CuAu-ordered In0.5Ga0.5Sb by RPBE+D3 → volume 33 Å³/atom
Co2NiSn2S2 in C2/m, uniaxial strain ε = +1% along [001] by DFT-PBE → volume 16 Å³/atom
GeSSe in P3m1 by optB88-vdW → volume 22 Å³/atom
NbPtS2Se2 in C2/m by rVV10 → volume 22 Å³/atom
Ge2InSbTe5 in P3m1 by rev-vdW-DF2 → volume 30 Å³/atom
Ag4CuNiSn2 in Pm, (010) plane strained biaxially by -2.4% by DFT-PBEsol → volume 16 Å³/atom
CuSeS in Pca21 by WC → volume 17 Å³/atom
Al3NPSb in P3m1 by DFT (LDA) → volume 19 Å³/atom
Pr2Cr3Fe12Sn2 in R-3m by DFT-PBE → volume 15 Å³/atom
BaCaSi4 in P2/m by DFT-PBEsol → volume 23 Å³/atom
In2Os2O7 in Fd-3m by DFT-r2SCAN → volume 12 Å³/atom
TaIrCoAl in P4mm by DFT-PBEsol → volume 14 Å³/atom
Li2AgNbO4 in P-6m2, under 12 GPa pressure by DFT-PBEsol → volume 11 Å³/atom
La2AgCuSi2 in P-6m2, +1.6% uniaxial strain along [0001] by DFT-PBEsol → volume 22 Å³/atom
ordered TiSe0.5S0.5 in Imm2 by DFT-PBEsol → volume 15 Å³/atom
VWGe2Si2 in P4/mmm, +2% biaxial strain in the (001) plane by DFT-PBEsol → volume 14 Å³/atom